According to LAK on r2SCAN geometries, an O atom (bonded to 2 In and 1 Ga; 3.15 Å from the defect) at an O vacancy (charge 0; the missing O was bonded to 2 In and 1 Zn; nearest metals In at 1.8 Å, In at 1.9 Å, Zn at 2.0 Å, Ga at 3.0 Å and Zn at 3.4 Å) in amorphous InGaZnO4 (cooled at 3 K/ps) (remark: such values missed their lab check; a learned potential made the glass) has a quadrupole coupling C_Q of ¹⁷O of 4.59 MHz.